Computed values

An antimony atom occupying a tin lattice site (SbSn) in cubic SnTaK$_2$O$_6$ [Fm$\bar{3}$m] (1 in 4) was studied in DFT-r2SCAN, where its density of states within about 0.4 eV of the Fermi level equals 0.420 states/eV per atom.
A fluorine-on-oxygen substitution (next to 2 Hf and 1 Nb) in HfNbO₄ [P4̄2₁m, tetragonal] (1 in 16) was studied in DFT-HSE06 (remark: doubtful: the run may have ended in a false, metastable or unconverged electronic or spin state), where its density of states within about 0.4 eV of the Fermi level equals 0.157 states/eV per atom.
trigonal VCr$_4$Te$_8$ [P$\bar{3}$m1] was studied in HISS, where its density of states within about 0.4 eV of the Fermi level equals 0.235 states/eV per atom, its spin polarisation near the Fermi level equals 48.09 % and its largest spin moment on one atom equals 3.696 μB.
A neutral scandium vacancy (VSc) (8-fold site) in rhombohedral ZnCu$_2$IrSc$_4$ [R$\bar{3}$m] (32-atom cell) was studied in BEEF-vdW, where its density of states within about 0.4 eV of the Fermi level equals 0.737 states/eV per atom.
Neutral antisite platinum on the gallium sublattice (PtGa) (site 1 of 3) in tetragonal Ga$_4$PtIr$_3$Sr$_2$ [P$\bar{4}$m2] (30-atom cell) was studied in DFT-PBEsol, where its density of states within about 0.4 eV of the Fermi level equals 0.411 states/eV per atom.
Within DFT-PBEsol, tetragonal Ga$_4$PdNiCo$_4$Ir$_2$Mn$_4$ [I$\bar{4}$2m] is found to have a density of states within about 0.4 eV of the Fermi level of 0.514 states/eV per atom, a spin polarisation near the Fermi level of 33.54 %, a largest spin moment on one atom of 3.068 μB and an energy of mixing from Mn2IrCo2NiGa2 and Mn2IrCo2PdGa2 in the P-4m2 structure of -0.837 meV/atom.
rhombohedral InPtCoHf [R3m] was studied in optPBE-vdW, where its density of states within about 0.4 eV of the Fermi level equals 0.518 states/eV per atom and its largest spin moment on one atom equals 1.196 μB.
Mn substituting for Ir in Ca5Ir3O12 [P-62m] (1 in 6) was studied in TM (remark: doubtful: the cells may be in different spin or electronic states, so their differences needn't come from the stated change), where its density of states within about 0.4 eV of the Fermi level equals 0.301 states/eV per atom.
A tin atom occupying an indium lattice site (SnIn) (site 1 of 3) in tetragonal In$_8$PdY$_2$ [P4/mmm] (1 in 24) was studied in r²SCAN+SOC, where its density of states within about 0.4 eV of the Fermi level equals 0.344 states/eV per atom.
A lithium atom occupying a silver lattice site (LiAg) in rhombohedral GaCu$_2$AgSc$_4$ [R$\bar{3}$m] (1 in 4) was studied in HSE12s, where its density of states within about 0.4 eV of the Fermi level equals 0.595 states/eV per atom.
A neutral native hydrogen interstitial ($\mathrm{H_{i}}$) in trigonal CoMgK$_2$H$_6$ [P$\bar{3}$] (30-atom cell) was studied in DFT-PBEsol, where its density of states within about 0.4 eV of the Fermi level equals 0.201 states/eV per atom.
A neutral Ir interstitial in Ti2Ir2Au [P4/mbm] (30-atom cell) was studied in DFT-PBEsol, where its density of states within about 0.4 eV of the Fermi level equals 0.575 states/eV per atom.
Within DFT-r2SCAN, a tin atom occupying an aluminum lattice site (SnAl) (site 2 of 3) in tetragonal Al$_4$GaAu$_3$La$_2$ [P$\bar{4}$m2] (12.5% Sn) is found to have a density of states within about 0.4 eV of the Fermi level of 0.399 states/eV per atom.
monoclinic TaAlSe$_4$ [P2/m] was studied in OFR2, where its density of states within about 0.4 eV of the Fermi level equals 0.206 states/eV per atom.
An arsenic atom occupying a silicon lattice site (AsSi) in trigonal Ag$_3$Y$_3$Si$_2$Ge [P31m] (1 in 6) was studied in HSEsol, where its density of states within about 0.4 eV of the Fermi level equals 0.154 states/eV per atom.
Within DFT-HSE06, Pb substituting for Ga (site 1 of 3) in La2Pd3InGa4 [C222] (1 in 12) is found to have a density of states within about 0.4 eV of the Fermi level of 0.439 states/eV per atom.
A tin atom occupying a magnesium lattice site (SnMg) in tetragonal TiMg [P4/nmm] (1 in 18) was studied in DFT-r2SCAN, where its density of states within about 0.4 eV of the Fermi level equals 0.660 states/eV per atom.
Within DFT-PBEsol, a lutetium atom occupying a zirconium lattice site (LuZr) in rhombohedral Ti$_3$WZrC$_5$ [R3m] (1 in 4) is found to have a density of states within about 0.4 eV of the Fermi level of 0.260 states/eV per atom.
Within DFT-r2SCAN, cubic ordered Hf$_{0.5}$Ti$_{0.5}$F$_3$ [Fm$\bar{3}$m] (remark: doubtful: the run may have ended in a false, metastable or unconverged electronic or spin state) is found to have a density of states within about 0.4 eV of the Fermi level of 0.471 states/eV per atom and a spin polarisation near the Fermi level of 100 %.
Within mBEEF, neutral antisite iron on the germanium sublattice (FeGe) in trigonal FeMn$_4$Ge$_3$ [P$\bar{3}$1m] (32-atom cell) is found to have a density of states within about 0.4 eV of the Fermi level of 0.448 states/eV per atom, a spin polarisation near the Fermi level of -24.34 %, a net spin moment of the cell of 63.59 μB and a largest spin moment on one atom of 3.707 μB.
Within rMS-RPBEl, Nb substituting for Pd in delta-Pd2Al3 [P-3m1] (1 in 18) is found to have a density of states within about 0.4 eV of the Fermi level of 0.323 states/eV per atom.
Within DFT-HSE06, a neutral zirconium vacancy (VZr) in tetragonal GaZnZr$_4$ [P4/mcc] (24-atom cell) is found to have a density of states within about 0.4 eV of the Fermi level of 0.808 states/eV per atom.
Within DFT (LDA), a zirconium atom occupying a calcium lattice site (ZrCa) (next to 6 Ga and 2 Ni) in triclinic Ga$_3$NiCa$_3$ [P$\bar{1}$] (1 in 12) is found to have a density of states within about 0.4 eV of the Fermi level of 0.671 states/eV per atom.
Within DFT-r2SCAN, neutral antisite antimony on the palladium sublattice (SbPd) (site 3 of 3) in tetragonal Pd$_3$Ca$_2$Sb$_4$ [I4/mmm] (36-atom cell) is found to have a density of states within about 0.4 eV of the Fermi level of 0.376 states/eV per atom.
monoclinic InZn$_3$Ba$_6$Ge$_4$ [C2] was studied in DFT-PBEsol, where its density of states within about 0.4 eV of the Fermi level equals 0.632 states/eV per atom and its energy of mixing from Ba3Zn2Ge2 and Ba3In2Ge2 in the Immm structure equals 4.888 meV/atom.
Within DFT-HSE06, a neutral indium vacancy (VIn) in cubic InCu$_7$ [Fm$\bar{3}$m] (32-atom cell) is found to have a density of states within about 0.4 eV of the Fermi level of 0.217 states/eV per atom.
orthorhombic MgVGaO₄ [Imma] was studied in DFT-PBEsol, where its density of states within about 0.4 eV of the Fermi level equals 0.367 states/eV per atom, its spin polarisation near the Fermi level equals 90.84 % and its largest spin moment on one atom equals 1.548 μB.
Nb3Ru4In [R-3m] was studied in optB88-vdW, where its density of states within about 0.4 eV of the Fermi level equals 1.030 states/eV per atom.
Within DFT-HSE06, tetragonal Al$_5$Ga$_2$Ca$_2$ [P4/mmm] is found to have a density of states within about 0.4 eV of the Fermi level of 0.277 states/eV per atom.
CaAg2 [Imma] was studied in DFT-PBEsol, where its density of states within about 0.4 eV of the Fermi level equals 0.409 states/eV per atom.
Within MVS, a nickel atom occupying a copper lattice site (NiCu) in cubic Cu$_4$PdYb [F$\bar{4}$3m] (1 in 16) is found to have a density of states within about 0.4 eV of the Fermi level of 0.292 states/eV per atom.
A chromium atom occupying a tungsten lattice site (CrW) in tetragonal Al$_2$WTi$_3$ [P4/mmm] (1 in 4) was studied in optB88-vdW, where its density of states within about 0.4 eV of the Fermi level equals 0.755 states/eV per atom.